Simulation summary

Within LAK on r²SCAN geometries, an O atom (bonded to 2 In and 2 Zn at 1.97 to 2.21 Å) in a-InGaZnO4 obtained at a quenching rate of 3 K ps⁻¹ (defect-free, quenched sample 8) (remark: such values missed their lab check; a learned potential made the glass) is found to have a ¹⁷O quadrupolar coupling constant C_Q of 1.06 MHz.